First-principles data

According to HSE06, TiNbSi2As2 [P4mm, No. 99] has a lowest optical phonon at the zone centre (negative if imaginary) of 117.2 cm⁻¹.